DFT results

With HSE06, we obtain for Ag$_3$As$_{11}$ (Cm) ((001) in-plane biaxial strain of -2%) a calculated electronic band gap of 0.82 eV.
With MS0, we obtain for Hg$_2$PCl$_2$ (C2/m) an atomic volume of 24.3 Å³/atom.
Calculations on FeCo$_4$Mn (P6/mmm) (uniaxial strain ε = -2.4% along [0001]) with GGA-PBEsol (remark: doubtful) yield a lowest ω$_{opt}$(Γ) (< 0 if imaginary) of 88.98 1/cm.
With r²SCAN, we obtain for dolomite-type SrMgC$_2$O$_6$ an atomic volume of 11.5 Å³/atom.
With r2SCAN+rVV10, we obtain for NbRh2Al (P4/mmm) an atomic volume of 14.3 Å³/atom.
Calculations on Ra2LaMoO6 (Fm-3m) (-1% biaxial strain in the (001) plane) with r2SCAN+SOC yield an atomic volume of 16.2 Å³/atom.
With HSE06, we obtain for SbGa3NAs3 (Pm) a bulk modulus B of 56 GPa.
Calculations on chalcopyrite CuAlS$_2$ (under uniaxial strain of +3% in the [001] direction, other dimensions fixed) with PBEsol+D3(BJ)+U yield a ΔE vs. the undeformed cell of 5.571 meV per atom and a uniaxial stress (tension positive) of 3.439 GPa.
With WC, we obtain for ordered HfIn$_{0.5}$Ga$_{0.5}$ (P4/mmm) a ΔH$_f$ of -0.34 eV atom⁻¹.
Calculations on Rb3SeO4H (P-43m) with r2SCAN+D4 yield a m$_e$* of 0.89 m_0.
Calculations on ordered Sn$_{0.375}$Ge$_{0.25}$Si$_{0.375}$ (P3m1) with SCAN+rVV10 yield a D(E) averaged from about 0.2 eV below to about 0.2 eV above E$_F$ of 0.157 states/eV per atom.
Calculations on TaTi$_2$W$_3$ (P4/mmm) with LDA yield an atomic volume of 15.5 Å³/atom.
With GGA-PBEsol, we obtain for BaNa$_2$La (P4/mmm) a ΔH$_f$ of 0.22 eV atom⁻¹.
Calculations on Al$_3$BP$_4$ (P-4m2) with HSE06 yield a calculated minimum direct energy gap of 1.716 eV.
With GGA-PBEsol, we obtain for HfRhPdSn (F-43m) a lowest ω$_{opt}$(Γ) (< 0 if imaginary) of 67.51 1/cm.
Calculations on SrRh$_4$P$_3$ (P4/mmm) with r2SCAN+SOC yield an atomic volume of 16.6 Å³/atom.